Simulation summary

the bands' velocities (r²SCAN, with PBEsol's spin-orbit correction) predicts that Hf3O (R-3c) has a Drude plasma energy at the r2SCAN level, with any correction for the spin-orbit interaction of 2.06 eV.

the bands' velocities (r²SCAN, with PBEsol's spin-orbit correction) gives TaSiAs (P4/nmm) a Drude plasma energy at the r2SCAN level, with any correction for the spin-orbit interaction of 2.22 eV.

the bands' velocities (r²SCAN, with PBEsol's spin-orbit correction) gives N5ThY4 (C2/m, #12) (spin-orbit: if heavy) a Drude plasma energy at the r2SCAN level, with any correction for the spin-orbit interaction of 3.99 eV.

the bands' velocities (r²SCAN, with PBEsol's spin-orbit correction) gives AsHfSi (P4/nmm, #129) a Drude plasma energy at the r2SCAN level, with any correction for the spin-orbit interaction of 5.08 eV.

the bands' velocities (r²SCAN, with PBEsol's spin-orbit correction) predicts that PdSnY (Pnma, #62) has a Drude plasma energy at the r2SCAN level, with any correction for the spin-orbit interaction of 3.75 eV.

the bands' velocities (r²SCAN, with PBEsol's spin-orbit correction) gives C49 Ge2Hf a Drude plasma energy at the r2SCAN level, with any correction for the spin-orbit interaction of 3.59 eV.

the bands' velocities (r²SCAN, with PBEsol's spin-orbit correction) gives Th2Ga4Al3 (Cmce) a Drude plasma energy at the r2SCAN level, with any correction for the spin-orbit interaction of 3.74 eV.

the bands' velocities (r²SCAN, with PBEsol's spin-orbit correction) predicts that GeTa (Pnma, #62) (spin-orbit: if heavy) has a Drude plasma energy at the r2SCAN level, with any correction for the spin-orbit interaction of 3.59 eV.

the bands' velocities (r²SCAN, with PBEsol's spin-orbit correction) predicts that La4PbTe3 (I4/mmm, #139) has a Drude plasma energy at the r2SCAN level, with any correction for the spin-orbit interaction of 3.32 eV.

the bands' velocities (r²SCAN, with PBEsol's spin-orbit correction) gives Be2TlZr2 (P4/mbm, #127) (spin-orbit: if heavy) a Drude plasma energy at the r2SCAN level, with any correction for the spin-orbit interaction of 2.99 eV.

the bands' velocities (r²SCAN, with PBEsol's spin-orbit correction) gives Hf3Si2 (P4/mbm, #127) a Drude plasma energy at the r2SCAN level, with any correction for the spin-orbit interaction of 3.44 eV.

the bands' velocities (r²SCAN, with PBEsol's spin-orbit correction) predicts that Bi3Sr (Pm-3m, #221) has a Drude plasma energy at the r2SCAN level, with any correction for the spin-orbit interaction of 5.16 eV.

the bands' velocities (r²SCAN, with PBEsol's spin-orbit correction) gives NiSn3Zr5 (P63/mcm, #193) a Drude plasma energy at the r2SCAN level, with any correction for the spin-orbit interaction of 2.85 eV.

the bands' velocities (r²SCAN, with PBEsol's spin-orbit correction) gives Au3Ga2Pt (Cmc21, #36) a Drude plasma energy at the r2SCAN level, with any correction for the spin-orbit interaction of 4.71 eV.

the bands' velocities (r²SCAN, with PBEsol's spin-orbit correction) gives CHf2Tl MAX phase a Drude plasma energy at the r2SCAN level, with any correction for the spin-orbit interaction of 4.02 eV.

the bands' velocities (r²SCAN, with PBEsol's spin-orbit correction) predicts that OSb3Zr5 (P63/mcm, #193) has a Drude plasma energy at the r2SCAN level, with any correction for the spin-orbit interaction of 2.25 eV.

the bands' velocities (r²SCAN, with PBEsol's spin-orbit correction) gives CGaTa2 MAX phase a Drude plasma energy at the r2SCAN level, with any correction for the spin-orbit interaction of 4.86 eV.

the bands' velocities (r²SCAN, with PBEsol's spin-orbit correction) gives purple plague (Al2Au) (Fm-3m, #225) a Drude plasma energy at the r2SCAN level, with any correction for the spin-orbit interaction of 7.04 eV.

the bands' velocities (r²SCAN, with PBEsol's spin-orbit correction) predicts that Hg2Sr3 (P4/mbm, #127) has a Drude plasma energy at the r2SCAN level, with any correction for the spin-orbit interaction of 2.34 eV.

the bands' velocities (r²SCAN, with PBEsol's spin-orbit correction) gives Hf4N3 (R-3m, #166) a Drude plasma energy at the r2SCAN level, with any correction for the spin-orbit interaction of 4.18 eV.

the bands' velocities (r²SCAN, with PBEsol's spin-orbit correction) predicts that BHf4N3 (R-3m, #166) (spin-orbit: if heavy) has a Drude plasma energy at the r2SCAN level, with any correction for the spin-orbit interaction of 5.19 eV.

the bands' velocities (r²SCAN, with PBEsol's spin-orbit correction) predicts that Mo4Ta3Ti2 (P-3m1, #164) has a Drude plasma energy at the r2SCAN level, with any correction for the spin-orbit interaction of 4.83 eV.

the bands' velocities (r²SCAN, with PBEsol's spin-orbit correction) gives Rh3Sn2 (P-3m1) a Drude plasma energy at the r2SCAN level, with any correction for the spin-orbit interaction of 4.18 eV.

the bands' velocities (r²SCAN, with PBEsol's spin-orbit correction) gives Zr5GeSb3 (P63/mcm) a Drude plasma energy at the r2SCAN level, with any correction for the spin-orbit interaction of 2.67 eV.

the bands' velocities (r²SCAN, with PBEsol's spin-orbit correction) gives In2Sc3Te6 (C2/m, #12) a Drude plasma energy at the r2SCAN level, with any correction for the spin-orbit interaction of 2.14 eV.

the bands' velocities (r²SCAN, with PBEsol's spin-orbit correction) gives HgIn3Na4 (P-4m2, #115) a Drude plasma energy at the r2SCAN level, with any correction for the spin-orbit interaction of 3.76 eV.

the bands' velocities (r²SCAN, with PBEsol's spin-orbit correction) predicts that Ta5Mo3 (P4/mmm) has a Drude plasma energy at the r2SCAN level, with any correction for the spin-orbit interaction of 6.46 eV.

the bands' velocities (r²SCAN, with PBEsol's spin-orbit correction) predicts that In3Ir2Ti3 (P-62m, #189) has a Drude plasma energy at the r2SCAN level, with any correction for the spin-orbit interaction of 2.04 eV.

the bands' velocities (r²SCAN, with PBEsol's spin-orbit correction) gives Hf6C (P-31m) a Drude plasma energy at the r2SCAN level, with any correction for the spin-orbit interaction of 2.25 eV.

the bands' velocities (r²SCAN, with PBEsol's spin-orbit correction) predicts that C2Ta2Ti (C2/c, #15) has a Drude plasma energy at the r2SCAN level, with any correction for the spin-orbit interaction of 3.33 eV.

the bands' velocities (r²SCAN, with PBEsol's spin-orbit correction) gives YPtIn4 (Cmcm) a Drude plasma energy at the r2SCAN level, with any correction for the spin-orbit interaction of 3.91 eV.

the bands' velocities (r²SCAN, with PBEsol's spin-orbit correction) predicts that SSbSc2 (R-3m, #166) has a Drude plasma energy at the r2SCAN level, with any correction for the spin-orbit interaction of 3.85 eV.